Simulation summary

At the DFT-PBE level, FePtPdNi (space group Pmmm) (-3.6% biaxial strain in the (010) plane, other dimensions held) shows a near-Fermi-level density of states (DOS, window half-width ≈ 0.2 eV) of 0.860 states/eV per atom, a mean Fermi velocity ⟨vF⟩ of 3.253 10⁵ m/s, a spin polarization near the Fermi level of -52.74 %, a maximum local spin moment of 3.070 Bohr magnetons, an elastic strain energy of 53.89 meV/atom and a direction-averaged in-plane stress σip (positive for tension) of -19.04 GPa.